Computed values

[r2SCAN ΔSCF on r2SCAN+rVV10 geometries] bare Ge(100) in the p(2×2) buckled-dimer reconstruction, surface Ge atom (bonded to 3 Ge, and to Ta of the adsorbate; 0.2 Å below the adsorbate-free surface's top heavy atom) beside reacted Ta(NMe2)5 (split into C8H24N4Ta (on Ge) and C2H6N (on Ge)), at a coverage of 0.78/nm² (remark: its lab check passed, but had no case like this; a 3p hole stands in for the 3d one; other products may be lower): BE(Ge 3d5/2) relative to E_vac of the surface prior to adsorption (single-line experimental calibration) = 33.60 eV, Ge 3d5/2 core-level shift with respect to the substrate line = -0.20 eV, ΔBE_initial(Ge 3d5/2) vs. substrate peak = -0.22 eV, core-hole screening contribution to the Ge 3d5/2 BE shift relative to the substrate signal = 0.02 eV